Crystal	Symmetry	Case	Theory	Remark	Result
unpassivated, adsorbate-free Ge(001) surface, 2×1	-	reaction B (second layer) + Ge (top layer) → B (top layer) + Ge (second layer) (direct exchange between the top two layers; the two bonded atoms swap places directly, with no adatom or vacancy to help), 2.56 nm² surface cell	transition-state theory on rev-vdW-DF2//r2SCAN+rVV10	not checked against measurements; a bare dimer is flat rather than buckled in some state	common logarithm of the reaction rate constant over the barrier (s⁻¹) at T = 300 °C -2.5; common logarithm of the reaction rate constant over the barrier (s⁻¹) at T = 400 °C -0.1; common logarithm of the reaction rate constant over the barrier (s⁻¹) at T = 500 °C 1.7
amorphous oxide of In and Zn in the atomic ratio 5:1	-	O atom (bonded to 3 In and 1 Zn; 3.10 Å from the defect) at interstitial H (charge -1; as H on metal; nearest metals In at 1.9 Å, In at 2.0 Å, In at 2.2 Å, In at 3.2 Å and Zn at 3.3 Å)	HSE06 on r2SCAN geometries	such values missed their lab check; a learned potential made the glass; usually not the lowest form at this charge	oxygen-17 quadrupolar coupling C_Q -1.73 MHz
initially bare Si0.5Ge0.5(100), with buckled dimers (p(2×2)), after adsorbing 6.5 F per nm²	-	1.23 nm² surface cell	rev-vdW-DF2//r2SCAN+rVV10	a rebuilt layer, which a real surface needn't reach; one random arrangement of the alloy; r2SCAN+rVV10 missed its lab check on level shifts	modification-induced vacuum level shift, measured against the potential deep inside the slab 0.87 eV
gaseous SiCpH3⁻	-	doublet, anion of: (cyclopentadienyl)silane	ωB97X-D3(BJ)	the ion is at best metastable	minimum spin population (Hirshfeld) of a terminal hydrogen atom bound to the central silicon 0.01; highest Hirshfeld spin population of any monatomic H ligand on the central Si atom 0.09
hydrogenated amorphous silicon, with 10% H (modelled as H12Si108)	-	reaction Si-Si + H2O → Si-OH + H-Si of one molecule with one Si-Si bond, at one 2.37 Å bond picked as typical, with the attacked Si bonded to 4 Si, and the leaving Si to 4 Si at angles of 90°, 96° and 116° to the bond, at the transition state	r2SCAN+rVV10	a learned potential made the glass; the highest of 2 saddles; a higher saddle may lie on the way	net charge on the attacked Si by Bader partitioning 0.44 e; AIM charge on the departing silicon atom -0.27 e; net Bader charge on the reacting molecule's O -1.39 e; net atomic charge of the transferred H from Bader analysis 0.59 e
substrate-free HfO2 film 5 cation layers thick, cut parallel to the (111) plane of the cubic Fm-3m crystal	-	in-plane lattice relaxed, with areas as cut, bare, held to its symmetry	r2SCAN+rVV10	this method missed its lab check; keeps its phase only while its symmetry is held	Δd_1,2/d_bulk (cation layers counted from the surface, average of both surfaces) 1.6 %; Δd_2,3/d_bulk (cation layers counted from the surface, average of both surfaces) 3.3 %
beta-Si3N4	P63/m	As on N's site, on the N site with 3 Si neighbours at a mean 1.74 Å, net spin 1 μB at charge -1 and 0 μB at charge -2, in a metastable form at charge -1	HISS	one charge is never the lowest (negative U); this method missed its lab check	(2−/−) CTL above the VBM 4.23 eV; (2−/−) CTL below the CBM 2.40 eV
adsorbed SiH2I2 on a hydroxylated wurtzite ZnO(10-10) slab with 3.0 terminal OH, 3.0 bridging OH and 3.0 H2O per square nanometre	-	molecular adsorption, coverage 0.75 nm⁻²	rev-vdW-DF2//r2SCAN+rVV10	not checked against measurements; at best metastable, as a reacted form is lower in r2SCAN+rVV10	ΔE_ads (negative means binding) -1.01 eV
reaction Co(iPr-amd)2(g) + 9 H2(g) → Co(s) + 4 HCN(g) + 12 CH4(g)	-	iPr-amd: N,N'-diisopropylacetamidinate	ωB97M(2) with measured sublimation enthalpies	the same calculation in ωB97M-V missed its lab check	ΔH_298K for the reaction -2.62 eV
tetragonal (P4mm) KNbO3(001) sandwiched between SrO-terminated SrMoO3(001) electrodes under short-circuit conditions	-	17 cation planes thick, ending in NbO2, cubic perovskite SrMoO3 strained to fit the film, abrupt single-domain model, at the interface that the polarization points away from	r2SCAN+rVV10	not checked against measurements	d_int (last cation plane of the film to first plane of the electrode) 2.06 Å; Δz_buckling (first electrode layer) 0.03 Å; net Bader charge on the half of the electrode adjacent to the interface 1.29 e/nm²; average Bader charge per O atom in the film's outermost O layer -1.30 e; max. height of film O above the film's terminating cation layer 0.20 Å
a-SiO2 with an OH site density of 4.1 sites/nm²	-	reaction O-H* + WF6 → O-WF5* + HF at a full inhibitor layer of bis(dimethylamino)dimethylsilane (bound by SiMe2(NMe2)2 + H* → SiC4H12N* + C2H7N; 2.1 per nm²), 1.45 nm² supercell	r2SCAN+rVV10	one patch of a glass that a learned potential made; the slab has a lower form	Bader charge on the reacting W atom in the transition state 3.44 e; Bader charge on the reacting F atom in the transition state -0.71 e
4H-silicon carbide	-	V_C-H_i pair, 4H polytype, charge +3, on the C site with 4 Si at 1.89 Å, atom: C with 4 Si at 1.82 to 1.94 Å, 3.1 Å from the defect	PBEsol ΔSCF on r2SCAN geometries	such values missed their lab check	ΔEB(C 1s) relative to the same site in the perfect lattice 1.40 eV; C 1s BE shift referenced to the mean over C sites in the pristine host 1.43 eV
hexagonal aluminum nitride	P6_3mc	Mg_Al at the inversion domain boundary with the IDB* structure on the (10-10) plane, net charge -1 e	HSE06 on r2SCAN geometries	not checked against measurements	ΔE_seg (site adjacent to the fault plane, nearest position, negative = segregation favored) -0.077 eV
gas-phase protolysis Ni(CH2CHCH2)Cp + N2H4 → Ni(CH2CHCH2)(NH2NH) + CpH	-	-	CCSD(T)//ωB97X-D3(BJ)	the same calculation in ωB97M-V missed its lab check on transition metals' reaction enthalpies; a large T1 diagnostic	ΔrH(298 K) 102.9 kJ mol⁻¹
bare W(110)	-	reaction Ru(tmm)(CO)3 → C7H5O3Ru* + H* (by C-H scission; Ru(tmm)(CO)3 = tricarbonyl(trimethylenemethane)ruthenium) at a full inhibitor layer of butanethiol (bound by BuSH → C4H9* + S* + ½ H2; 2.7 per nm²), less one molecule per cell,, 1.48 nm² cell	r2SCAN+rVV10	other bonds change too; the inhibitors move aside, over an unknown barrier	transition-state C–H distance (reacting atoms) 1.74 Å; transition-state H–W distance (reacting atoms) 1.79 Å; transition-state C–W distance (reacting atoms) 2.13 Å
C at the coincidence interface of Cu(111) with Ta-terminated rock-salt TaN(111)	-	one solute atom per 0.72 nm², matched at 13:9 surface cells, rotated by 13.9°, TaN strained by -2.3% and -2.3%	PBEsol	the same calculation in r2SCAN missed its lab check; an idealized interface, with no sites tried inside the TaN; the partner has distorted; the conductor would break within itself first	Rice-Wang change in work of separation per solute atom, solute on the TaN fracture surface (negative if embrittling) -1.10 eV